C2 Nb1 Zr1 (space group R$\bar{3}$m), uniaxial strain ε = -0.75% along [0001] by GGA-PBE => calculated electronic band gap 0.00 eV
ordered Cd$_{0.5}$Mg$_{0.5}$Te$_{0.875}$Se$_{0.125}$ (space group P3m1) by RPBE => reciprocal of the direction-averaged inverse hole effective mass 0.346 m_e
ordered MgGe$_{0.5}$Si$_{0.5}$N$_{2}$ (space group Pc) by GGA-PBE => calculated electronic band gap 3.52 eV
C1 P2 W3 (space group R32) by GGA-PBEsol (remark: without LO-TO splitting) => highest-frequency Γ mode without LO–TO splitting 495 cm^-1
Ba2TiSnO6 (space group P4mm), +1% biaxial strain in the (001) plane by GGA-PBE => energy relative to the unstrained structure 2.256 meV atom⁻¹, mean in-plane normal stress in the tension-positive convention 2.641 GPa
Hf9 Mn1 O20 (space group C2/m) by PBE+U => formation enthalpy -3.76 eV/atom
Br1 Nb1 Sb1 (space group P3m1), +1% (0001) biaxial strain, out-of-plane dimension fixed by r²SCAN+rVV10 => density of electronic states g(E) within roughly 0.2 eV on either side of the Fermi level 0.708 states/eV per atom, mean Fermi speed 3.515 10⁵ m/s
Hf1 S3 Se1 W1 (space group P3m1) by rev-vdW-DF2 => atomic volume 20.3 Å³ per atom
ordered Sn$_{0.5}$Ge$_{0.5}$ (space group P6$_{3}$mc) by DFT-LDA => incompressibility 57 GPa
TiMoAl4 (space group P2/c) by r²SCAN+rVV10 (remark: doubtful: it includes the strain energy of another functional's geometry) => formation enthalpy -0.26 eV/atom
Ba3 N4 O9 Si6 (space group P3), under biaxial strain of -1.5% in the (0001) plane by GGA-PBEsol => atomic volume 13.9 Å³ per atom
Ga2 La1 Rh3 (space group P6/mmm), under biaxial strain of +2% in the (0001) plane by MACE-MPA-0 (machine-learned potential) => energy relative to the unstrained structure 9.262 meV atom⁻¹, mean in-plane normal stress in the tension-positive convention 3.983 GPa